[GGA-PBEsol] N4Nb3Zr (P-6m2): density of states N(E) averaged over approximately EF ± 0.4 eV = 0.263 states/eV per atom
[GGA-PBEsol] C2S2Ti3Zr (P3m1), v_Ti^× defect (site 3 of 3), 32-atom cell: density of states N(E) averaged over approximately EF ± 0.4 eV = 0.319 states/eV per atom
[optB86b-vdW] C4NbTa4Ti3 (P3m1), Sc_Ti defect (site 1 of 3), 16.7% Sc: density of states N(E) averaged over approximately EF ± 0.4 eV = 0.693 states/eV per atom
[r²SCAN] Ag3AuSn (Cm): density of states N(E) averaged over approximately EF ± 0.4 eV = 0.261 states/eV per atom, shear modulus (VRH average) = 13.22 GPa, Young's modulus (Voigt–Reuss–Hill average) = 37.64 GPa, polycrystalline Poisson's ratio ν (Hill average) = 0.424, longitudinal sound velocity vl (polycrystalline) = 2.960 km s⁻¹, shear sound speed (polycrystalline) = 1.075 km s⁻¹
[WC] TaSe2 (P-6m2): density of states N(E) averaged over approximately EF ± 0.4 eV = 0.669 states/eV per atom
[HSE12s] Ge7Si2Sn5 (R3m): density of states N(E) averaged over approximately EF ± 0.4 eV = 0.045 states/eV per atom
[r²SCAN] MoRh9Ta2 (P4/mmm): density of states N(E) averaged over approximately EF ± 0.4 eV = 0.595 states/eV per atom
[BEEF-vdW] Ge4N3Sc10 (I4/mmm): density of states N(E) averaged over approximately EF ± 0.4 eV = 0.624 states/eV per atom
[GGA-PBEsol] Fe2Mn5 (C2/c): density of states N(E) averaged over approximately EF ± 0.4 eV = 1.222 states/eV per atom
[HSE] tetragonal N3Nb4, C_N defect (site 2 of 2), 1 in 15: density of states N(E) averaged over approximately EF ± 0.4 eV = 0.330 states/eV per atom
[PBEsol+SOC] Ba3Ru2NiO9 (P-3m1) (remark: not the ground state; doubtful): density of states N(E) averaged over approximately EF ± 0.4 eV = 0.969 states/eV per atom, largest single-site spin moment (m_max) = 0.310 μB, magnitude of the largest atomic orbital magnetic moment = 0.005 μB
[optB88-vdW] Pt5SSe4Te5 (P3m1), P_Se defect (site 4 of 4), 1 in 12: density of states N(E) averaged over approximately EF ± 0.4 eV = 0.360 states/eV per atom
[r²SCAN+rVV10] CrRh20V3 (Fmm2): density of states N(E) averaged over approximately EF ± 0.4 eV = 1.085 states/eV per atom, mixing enthalpy with respect to P-62m CrRh5 and P-62m VRh5 = -1.911 meV atom⁻¹
[GGA-PBEsol] BCo2LaP (I4mm), Y_La defect, 1 in 5: density of states N(E) averaged over approximately EF ± 0.4 eV = 0.606 states/eV per atom
[EV93] AuCa2NPt (P4/mmm), P_N defect, 1 in 8: density of states N(E) averaged over approximately EF ± 0.4 eV = 0.442 states/eV per atom
[HSEsol] BaHg2 (Imma), Zn substituting for Hg, 1 in 16: density of states N(E) averaged over approximately EF ± 0.4 eV = 0.596 states/eV per atom